Crystal; System; Functional; Remark; (+1/-1) charge transition level above the VBM of Si0.75Ge0.25 [eV]
regular Si-Si bond with added OH near the interface of SiO2 on Si0.75Ge0.25(001) strained to Si; 1.6 Å from interface 1 on the Si0.75Ge0.25 side; HISS; "one site in one model; a lower structure may be missing; its depth differs with its charge; the same calculation in HSE06 missed its lab check"; 1.17